## Y2CuZnAs2O2 [#115], silver dopant on a zinc site, 1 in 4
HSE06 results
near-Fermi-level density of states (DOS, window half-width ≈ 0.4 eV): 0.165 states/eV per atom

## (100) CsHg2GaSe4 surface [#23], 13.3 Å film
r2SCAN+SOC results
remark: doubtful: it includes the strain energy of another functional's geometry
γ_surf: 0.3 J m-2